compound & space group & system & theory & remark & result \\
\hline
hexagonal La$_{2}$O$_{3}$ & - & Al substitutional on La adjacent to an Al substitutional on La ($\mathrm{Al_{La}}$–$\mathrm{Al_{La}}$), charge 0, Ci but nearly C2h symmetry & RPBE at r2SCAN's lattice & - & mean distance from Al to 3 O neighbours (for the other of the defect's two Al) 1.795 Å; mean distance from Al to 3 O neighbours (for one of the defect's two Al) 1.795 Å \\
Ir(111), with a quarter layer of O in fcc hollows (2×2) & - & surface O atom (bonded to H, and to Si of the adsorbate; 1.9 Å above the adsorbate-free surface's top heavy atom) beside reacted SiH3(NMe2) (split into C2H7NSi (on Ir and O), H (on Ir) and OH (with O from the slab, with no bond to the surface)), coverage 0.98 per nm² & r2SCAN on r2SCAN+rVV10 geometries & other products may be lower & Bader charge of O (ground state) -1.44 e; Bader charge of O (with the core hole, counting its charge) -0.91 e \\
Li-doped CdTe (F-43m, 4.5×10²⁰ cm⁻³, 3.12% of Cd sites substituted) & - & neutral dopant repeated periodically, cell clamped at the dopant-free r2SCAN+rVV10 lattice, SO coupling ignored & LAK on r2SCAN geometries & not checked against measurements & Fermi level below the valence band edge 0.121 eV; Fermi level below the conduction band edge 1.588 eV \\
amorphous In-Ga-Zn oxide (In:Ga:Zn = 2:1:3) & - & Zn atom (neighbours O at 1.95 and 2.05 Å; nearest metal Zn at 2.89 Å; 1.87 Å from the defect) with the most spin in its sphere at an O vacancy holding one H (charge 0; as H on metal; the missing O was bonded to 1 In and 2 Zn; nearest metals Zn at 1.9 Å, In at 2.2 Å, Zn at 2.2 Å, In at 2.8 Å and Zn at 3.1 Å) & LAK on r2SCAN geometries & a learned potential made the glass; it may ionize in a larger cell; this form is never the stable one in HSE06 & net s spin on the atom (in its PAW sphere) 0.177 electrons; net p spin on the atom (in its PAW sphere) 0.069 electrons; net d spin on the atom (in its PAW sphere) -0.009 electrons \\
the product complex of the gas-phase ligand exchange NiCl2 + Zn(C2H5)2 → Ni(C2H5)Cl + Zn(C2H5)Cl & - & triplet & ωB97X-D3(BJ) & - & Ni-Cl distance (bond that the reaction breaks) 2.28 Å; Ni-Cl Mayer bond order (bond that the reaction breaks) 0.55; Zn-C distance (bond that the reaction breaks) 4.58 Å; Zn-C Mayer bond order (bond that the reaction breaks) 0.00; Ni-C distance (bond that the reaction forms) 1.94 Å; Ni-C Mayer bond order (bond that the reaction forms) 1.01 \\
an extra La atom in amorphous Y2Si2O7 & - & Fermi level at mid-gap & r2SCAN+rVV10 on r2SCAN geometries & not checked against measurements; a learned potential made the glass & most stable charge state 3 e \\
GaP & - & O substitutional on P adjacent to a Si substitutional on Ga ($\mathrm{O_{P}}$–$\mathrm{Si_{Ga}}$), charge +1, spin 1/2, about Cs symmetry, nucleus: Si with 1 O at 1.64 Å and 3 P at 2.27 to 2.34 Å, part of the defect, 3.9 Å from the atom with the most spin & DD-PBE0 on HSE06 geometries & this charge is never the stable one; the isotropic part lacks core polarization & isotropic ²⁹Si hyperfine coupling a -13.5 MHz; axial ²⁹Si hyperfine coupling b (A∥ = a + 2b) -2.48 MHz \\
a Si dangling bond (backed by three N) with added Br near the interface of SiO2 on Si3N4 & - & 6.8 Å into the amorphous Si3N4 from interface 1 & HSE06 & one site in one model; the site was built around H, so may be tight; a lower structure may be missing; the passivant doesn't stay bonded at the defect; the defect moves or rebonds away from this site; a nearby site is lower; a lower state of another sort isn't counted; its rebonding leaves an atom further out short of a bond; not checked against measurements & binding energy (positive if bound) relative to a free Br atom (Fermi level at the VBM of amorphous Si3N4) 0.59 eV \\
intermediate of the gas-phase ligand exchange Ru(CH2CHCH2)2(cod) + BH3 → RuH(CH2CHCH2)(cod) + BH2CH2CHCH2 & - & singlet, with both the old and the new bonds; cod: 1,5-cyclooctadiene & r2SCAN-D4//ωB97X-D3(BJ) & not checked against measurements & enthalpy at 298 K relative to the separated reactants -87.9 kJ/mol \\
amorphous In-Zn mixed oxide with a molar In-to-Zn ratio of 1:5 & - & In atom (bonded to 5 O; 3.07 Å from the defect) at interstitial H (charge -1; as H on metal; nearest metals Zn at 1.6 Å, Zn at 1.7 Å, Zn at 2.4 Å, Zn at 2.5 Å and In at 3.1 Å) & LAK on r2SCAN geometries & such values missed their lab check, which had only other elements; a learned potential made the glass; usually not the lowest form at this charge; the sign means little, as η is near 1 & quadrupole coupling C_Q of ¹¹⁵In -108 MHz \\
clean Cu(111) & - & C atom (bonded to O and 2 C; one of 2 alike) of intact adsorbed 2,2,6,6-tetramethyl-3,5-heptanedione (enol), adsorbed at an areal density of 0.67/nm² & r2SCAN on r2SCAN+rVV10 geometries & - & Bader charge of C (ground state) 0.80 e; Bader charge of C (with the core hole, counting its charge) -0.37 e; adsorbate's gain of Bader electrons with the core hole (which overstates the charge transfer) 0.95; range of the initial-state C 1s shifts over the like atoms (highest less lowest) 0.09 eV \\
HfZrO$_{4}$ & Pc, no. 7 & N substitutional on O adjacent to a N substitutional on O ($\mathrm{N_{O}}$–$\mathrm{N_{O}}$), polar orthorhombic phase, Hf and Zr in alternate (001) planes, charge +3, spin 1/2, on the O site with 2 Hf and 1 Zr at a mean 2.11 Å and the O site with 2 Hf and 2 Zr at a mean 2.19 Å, about C1 symmetry, nucleus: Zr with 5 O at 1.97 to 2.20 Å and 2 N at 2.26 to 2.42 Å, 2.42 Å from the atom with the most spin & r2SCAN on HSE06 geometries & the isotropic part lacks core polarization; in a test radical the isotropic part was over 25% off the all-electron value & axial ⁹¹Zr hyperfine coupling b (A∥ = a + 2b) -7.51 MHz \\
Ge & - & substitutional Mn atom ($\mathrm{Mn_{Ge}}$), neutral defect with 3 unpaired electrons, concentration 1 × 10²⁰ cm⁻³ & HSE06 (partly with r2SCAN force constants) + T-matrix and Boltzmann transport & the same calculation in r2SCAN missed its lab check; leaves out scattering by the defect's spin or reorientation; from a small supercell, whose images affect the defect strongly & lattice thermal conductivity at 300 K (free paths limited by boundaries to 20 nm) 6.39 W/(m K); lattice thermal conductivity at 300 K (free paths limited by boundaries to 100 nm) 11.4 W/(m K); lattice thermal conductivity at 300 K (free paths limited by boundaries to 1000 nm) 17.5 W/(m K) \\
hydroxylated ($\bar{1}$11) face of monoclinic-phase ZrO$_{2}$ bearing 4.5 bridging OH groups per square nanometer & - & surface O atom (bonded to H and Zr; accepting an H bond from N; 0.4 Å above the adsorbate-free surface's top heavy atom) beside intact adsorbed BuNH2, adsorbed at an areal density of 0.75/nm² & r2SCAN ΔSCF on r2SCAN+rVV10 geometries & its lab check passed, but had no case like this; a bond of the surface opens & core-level O 1s binding energy (from the vacuum level of the adsorbate-free surface, calibrated to one measured line) 535.56 eV; core-level O 1s binding-energy shift (relative to the substrate's own line) 0.90 eV; initial-state part of the O 1s shift (relative to the substrate's own line) -0.16 eV; final-state (screening) part of the O 1s shift (relative to the substrate's own line) 1.06 eV \\
gallium interstitial in amorphous Zn$_{2}$SiO$_{4}$ & - & averaged over cells with only the lowest-energy site of each counted & r2SCAN+rVV10 on r2SCAN geometries & not checked against measurements; a learned potential made the glass; a charge between them is left out, as it didn't stay on the guest & transition level above valence band (+3/+1) 1.75 eV \\
V_N–O pair near the Si$_{3}$N$_{4}$/Al$_{0.25}$Ga$_{0.75}$N heterointerface on the polar faces & - & 1.4 Å into amorphous Si$_{3}$N$_{4}$ from interface 2 (N face, (000$\bar{1}$), of Al$_{0.25}$Ga$_{0.75}$N) & HISS & one site in one model; shallow levels aren't counted & stable charge with the Fermi level at the VBM of Al0.25Ga0.75N 1 e; stable charge with the Fermi level at the CBM of Al0.25Ga0.75N -1 e \\
reaction Rh(acac)(cod)* → Rh(cyclo[CH2CH2CHCHCH2CHCHCH])(acac)* + H* on Rh(111) precovered with 23.5 B per nm² & - & 1.57 nm² cell, acac: acetylacetonate, cod: 1,5-cyclooctadiene & r2SCAN+rVV10//rev-vdW-DF2 & the same calculation in rev-vdW-DF2 missed its lab check on clean surfaces' barriers; the layer has a lower arrangement that the search missed; the surface itself rearranges; the search may have missed a lower arrangement of the layer; the slab's lower magnetic state isn't used & energy of the transition state relative to the gas-phase reactant -0.84 eV \\
C diffusion along the coincidence interface of W(001) with TiN(001) & - & matched at 8:9 surface cells, rotated by 45°, TiN strained by -0.2% and -0.2% & PBEsol & the same calculation in r2SCAN missed its lab check; an idealized interface & segregation energy from its most stable site in bulk W (negative if bound) -2.54 eV \\
a-HfSiO$_{4}$ & - & reaction Si-O + NH3 → Si-NH2 + H-O of one molecule with one Si-O bond, one bond selected for low E$_{TS}$, r = 1.6 Å, CN(attacked Si) = 4 O, CN(leaving O) = 2 Si, θ(Si–O–Si) = 130° & r2SCAN+rVV10 & barely checked against measurements; a learned potential made the glass; probably about 0.2 eV too low, to judge by coupled cluster on molecules; the search is unsure in glasses with a metal; the attacked bond doesn't fully break & transition-state energy (relative to the free gas and the empty glass) 0.24 eV \\
amorphous Ga-Zn mixed oxide with a molar Ga-to-Zn ratio of 1:5 & - & O atom (neighbours Ga at 1.83 Å (which has 4 O), Ga at 1.84 Å (4 O), Zn at 1.96 Å (4 O)), defect-free, melt-quenched sample 4, broadened by 1 eV, energy scale aligned to the experimental peak of ZnO & r2SCAN with a full core hole & such values missed their lab check; a learned potential made the glass & onset of the O K-edge absorption (where the cross-section reaches 0.25 Mb) 532.49 eV; centroid of the O K-edge absorption (over 528 to 548 eV) 538.92 eV; peak energy of the O K-edge absorption (1st of 3 peaks) 534.7 eV; peak energy of the O K-edge absorption (2nd of 3 peaks) 537.7 eV; peak energy of the O K-edge absorption (3rd of 3 peaks) 541.3 eV \\
amorphous Ga-Zn oxide (Ga:Zn = 5:1) & - & Ga atom (neighbours O at 1.80, 1.82 and 1.86 Å; nearest metal Ga at 2.59 Å; 2.47 Å from the defect) at an O vacancy holding one H (charge 0; as H on metal; the missing O was bonded to 3 Ga; nearest metals Ga at 1.8 Å, Ga at 1.9 Å, Ga at 2.5 Å, Ga at 3.0 Å and Zn at 3.0 Å) & LAK on r2SCAN geometries & a learned potential made the glass; this form is never the stable one in HSE06 & net s spin on the atom (in its PAW sphere) 0.021 electrons; net p spin on the atom (in its PAW sphere) 0.058 electrons; net d spin on the atom (in its PAW sphere) 0.024 electrons \\
β-Si$_{3}$N$_{4}$(0001) functionalized with NH$_{2}$ at 6.0/nm² and NH at 6.0/nm² & - & loss peak (mostly the scissor of NH2 bonded to Hf and Si) in the infrared difference spectrum (after less before, reacting groups only, field normal to the surface, 20 cm-1 line width) of the step N-H* + N-HfCl3* → (N)2HfCl2* + HCl (earlier: HfCl4 binds at N-H and loses Cl as HCl), A$_{cell}$ = 1.5 nm² & r2SCAN+rVV10 & such values missed their lab check in r2SCAN+rVV10; the product may have lower forms & harmonic wavenumber 1566 cm-1 \\
Ge (Fd-3m) with Be on 3.12% of the Ge sites (1.4×10²¹ cm⁻³) & - & periodic array of neutral dopants, at the undoped r2SCAN lattice, no spin-orbit coupling, conduction band edge taken at L & LAK on r2SCAN geometries & not checked against measurements & number of free holes per dopant 2 \\
diamond cubic Si & Fd-3m & In on Si's site next to Pt on Si's site, net spin 0 μB at charge +1 and 1 μB at charge 0 & HSE06 & such energies were too low in their lab check & vertical emission energy if radiative (electron capture at charge +1) 0.59 eV; vertical photoionization energy (electron release from charge 0) 0.88 eV; vertical emission energy if radiative (hole capture at charge 0) 0.26 eV; vertical photoionization energy (hole release from charge +1) 0.55 eV \\